Computed values

compound  space group  theory  remark  excess enthalpy over a mechanical mixture of I4/mmm Ba2Sr2P2O and I4/mmm Ba2Ca2P2O [meV atom⁻¹]
Ba2SrCaP2O  Immm  B3PW91  doubtful: it includes the strain energy of another functional's geometry  11.30